Calculated properties

Calculations on the product complex of the gas-phase ligand exchange SnHCl3 + AlH3 → SnH2Cl2 + AlH2Cl (singlet) with ωB97X-D3(BJ) yield a Sn-Cl distance (bond that the reaction breaks) of 2.97 Å, a Sn-Cl Mayer bond order (bond that the reaction breaks) of 0.25, a Al-H distance (bond that the reaction breaks) of 3.60 Å, a Al-H Mayer bond order (bond that the reaction breaks) of 0.00, a Sn-H distance (bond that the reaction forms) of 1.68 Å and a Sn-H Mayer bond order (bond that the reaction forms) of 0.93.